B3LYP-D4/C-PCM with 12 explicit outer waters predicts that [Ca(NH2OH)(H2O)7]²⁺(aq) (square antiprismatic, singlet, ligand bound by 1 O on N, protonated at amine N; ligand, in any protonation state: hydroxylamine) has a mean bond length from Ca to the ligand's O on N of 2.418 Å, an average Ca–Ow bond distance of 2.529 angstrom, a number of solute–outer water hydrogen bonds with the solute as donor of 13 and a number of H-bonds accepted from outer-shell waters of 7.